RbLiMoO4 (Cc) by HSE06 hybrid DFT => calculated band gap Eg 6.16 eV
Y4Ti3SnO14 (R-3m), gap: own by r2SCAN, with independent particles => largest principal value of the long-wavelength refractive index n∞ 2.25, Wemple–DiDomenico oscillator energy 6.6 eV